First-principles data

Cd1 Mg3 Te4 in P-43m, Pd interstitial (Pd_i), ordered phase of the alloy by r²SCAN+rVV10 with HSE06 band edges (remark: a lower state may be missing) => ZPL of the conduction-band-to-defect transition (initial charge state +1) 2.18 eV, relaxation energy E_rel (electron capture, initial charge +1) 0.24 eV, average phonon energy for electron capture in charge state +1 25 meV, Huang–Rhys factor (lower bound) for electron capture in the +1 charge state 9.8, classical electron capture barrier for charge state +1 3.89 eV, photoluminescence linewidth at room temperature for recombination of a conduction-band electron with the defect in charge state +1 0.27 eV
paraguanajuatite (Bi2Se3), vanadium-for-Bi substitution by r²SCAN+rVV10 with HSE06 band edges (remark: this method missed its lab check on levels) => ZPL (h⁺ capture at q = -1) 0.62 eV, relaxation energy E_rel (hole capture, initial charge -1) 0.22 eV, average vibrational quantum for hole capture by a center of charge -1 17 meV, lower limit on the Huang–Rhys factor for hole capture by a center of charge -1 12.9, classical barrier for nonradiative hole capture in charge state -1 0.18 eV, emission linewidth at room temperature for hole capture by the -1 charge state 0.26 eV
Al1 Ga3 P4 in P-43m, vanadium-for-Ga substitution, ordered phase of the alloy by HSE06 (remark: this method missed its lab check on levels) => ZPL (h⁺ capture at q = -1) 1.68 eV, relaxation energy E_rel (hole capture, initial charge -1) 0.19 eV, average vibrational quantum for hole capture by a center of charge -1 34 meV, lower limit on the Huang–Rhys factor for hole capture by a center of charge -1 5.5, classical barrier for nonradiative hole capture in charge state -1 2.97 eV, PL band maximum ħω_max for radiative capture of a VBM hole in charge state -1 1.50 eV
zircon (ZrSiO4), P interstitial (P_i) by r²SCAN with HSE06 band edges (remark: a lower state may be missing) => ZPL (h⁺ capture at q = -1) 3.80 eV, relaxation energy E_rel (hole capture, initial charge -1) 1.17 eV, average vibrational quantum for hole capture by a center of charge -1 65 meV, lower limit on the Huang–Rhys factor for hole capture by a center of charge -1 17.9, classical barrier for nonradiative hole capture in charge state -1 1.49 eV, emission linewidth at room temperature for hole capture by the -1 charge state 0.70 eV
trigonal YOF, As-for-F substitution (AsF) by HSE06 (remark: a charge may not be stable) => ZPL (h⁺ capture at q = +1) 3.32 eV, relaxation energy E_rel (hole capture, initial charge +1) 2.25 eV, PL band maximum ħω_max for radiative capture of a VBM hole in charge state +1 1.07 eV, emission linewidth at room temperature for hole capture by the +1 charge state 0.87 eV
Al4 As1 Sb3 in P-43m, W-for-Al substitution (WAl), ordered phase of the alloy by HSE06 => ZPL of the conduction-band-to-defect transition (initial charge state +1) 0.79 eV, relaxation energy E_rel (electron capture, initial charge +1) 0.20 eV, average phonon energy for electron capture in charge state +1 22 meV, Huang–Rhys factor (lower bound) for electron capture in the +1 charge state 8.9, classical electron capture barrier for charge state +1 0.43 eV, PL band maximum ħω_max for radiative capture of a CBM electron in charge state +1 0.59 eV
In3AlAs4 in P-43m, Bi on In's site, an ordered alloy by r²SCAN+rVV10 with HSE06 band edges => ZPL (h⁺ capture at q = 0) 0.68 eV, relaxation energy E_rel (hole capture, initial charge 0) 0.09 eV, emission linewidth at room temperature for hole capture by the 0 charge state 0.16 eV
tetragonal PbTiO3 in P4mm, Li-for-Ti substitution (LiTi) by DD-RSH-CAM (remark: a charge may not be stable) => ZPL of the conduction-band-to-defect transition (initial charge state -2) 3.10 eV, relaxation energy E_rel (electron capture, initial charge -2) 1.19 eV, average phonon energy for electron capture in charge state -2 44 meV, Huang–Rhys factor (lower bound) for electron capture in the -2 charge state 27.3, classical electron capture barrier for charge state -2 0.76 eV, PL band maximum ħω_max for radiative capture of a CBM electron in charge state -2 1.91 eV
C-type Y2O3, Co interstitial (Co_i) by r²SCAN with HSE06 band edges (remark: a lower state may be missing) => ZPL of the conduction-band-to-defect transition (initial charge state +2) 3.08 eV, relaxation energy E_rel (electron capture, initial charge +2) 1.56 eV, photoluminescence linewidth at room temperature for recombination of a conduction-band electron with the defect in charge state +2 0.75 eV
alpha-MoTe2, Ru interstitial (Ru_i) by DD-RSH-CAM (remark: a lower state may be missing; this method missed its lab check on levels) => ZPL (h⁺ capture at q = -1) 0.81 eV
Hf1 O4 Zr1 in P-1, K-for-Hf substitution (KHf), ordered phase of the alloy by r²SCAN with HSE06 band edges + a polaron self-interaction correction (remark: a charge may not be stable) => ZPL of the conduction-band-to-defect transition (initial charge state -2) 3.63 eV, relaxation energy E_rel (electron capture, initial charge -2) 1.38 eV, average phonon energy for electron capture in charge state -2 63 meV, Huang–Rhys factor (lower bound) for electron capture in the -2 charge state 22.1, classical electron capture barrier for charge state -2 0.91 eV, photoluminescence linewidth at room temperature for recombination of a conduction-band electron with the defect in charge state -2 0.76 eV
Mg1 O2 Zn1 in Pmc21, Pt-for-Zn substitution (PtZn), ordered phase of the alloy by r²SCAN with HSE06 band edges => ZPL (h⁺ capture at q = 0) 2.37 eV, relaxation energy E_rel (hole capture, initial charge 0) 1.22 eV, classical barrier for nonradiative hole capture in charge state 0 0.27 eV
YAG (Y3Al5O12) in Ia-3d, Au on Al's site, on the 24d site with 4 O neighbours at a mean 1.77 Å by DD-RSH-CAM => ZPL of the conduction-band-to-defect transition (initial charge state 0) 4.19 eV, relaxation energy E_rel (electron capture, initial charge 0) 2.18 eV, average phonon energy for electron capture in charge state 0 67 meV, Huang–Rhys factor (lower bound) for electron capture in the 0 charge state 32.5, classical electron capture barrier for charge state 0 0.46 eV, PL band maximum ħω_max for radiative capture of a CBM electron in charge state 0 2.01 eV
Ge4 S3 Se1 in P-1, Hf-for-Ge substitution (HfGe), alloy with ordered site occupancy, 2i crystallographic site with 3 adjacent sulfur atoms, 2.44 Å away on average by r²SCAN+rVV10 with HSE06 band edges => ZPL (h⁺ capture at q = +1) 0.83 eV, relaxation energy E_rel (hole capture, initial charge +1) 0.20 eV, average vibrational quantum for hole capture by a center of charge +1 29 meV, lower limit on the Huang–Rhys factor for hole capture by a center of charge +1 7.1, classical barrier for nonradiative hole capture in charge state +1 0.47 eV, emission linewidth at room temperature for hole capture by the +1 charge state 0.25 eV
Al7 Ga1 N8 in Cm, Ce-for-Al substitution (CeAl), ordered compound, not a random alloy, Wyckoff site 4b, 4 × N at d_avg = 1.89 Å by DD-RSH-CAM (remark: not checked against measurements) => ZPL (h⁺ capture at q = 0) 3.22 eV, relaxation energy E_rel (hole capture, initial charge 0) 0.87 eV, average vibrational quantum for hole capture by a center of charge 0 83 meV, lower limit on the Huang–Rhys factor for hole capture by a center of charge 0 10.4, classical barrier for nonradiative hole capture in charge state 0 1.60 eV, PL band maximum ħω_max for radiative capture of a VBM hole in charge state 0 2.35 eV
Ge4 S1 Se3 in P-1, Si-for-Se substitution (SiSe), alloy with ordered site occupancy, 2i crystallographic site with 3 adjacent germanium atoms, 2.57 Å away on average by HSE06 (remark: a charge may not be stable) => ZPL of the conduction-band-to-defect transition (initial charge state -1) 0.87 eV, relaxation energy E_rel (electron capture, initial charge -1) 0.60 eV, average phonon energy for electron capture in charge state -1 11 meV, Huang–Rhys factor (lower bound) for electron capture in the -1 charge state 52.0, classical electron capture barrier for charge state -1 0.03 eV